According to PBEsol, SnSiO4 [C2/m] (+2% biaxial strain in the (100) plane) has a lattice constant a of 12.09 Å, a lattice constant b of 5.922 Å, a lattice constant c of 8.294 Å, a density of 2.959 g/cm³, a mean distance to the nearest neighbour of 1.697 Å and a shortest distance from Sn to its first shell of neighbours of 1.912 Å.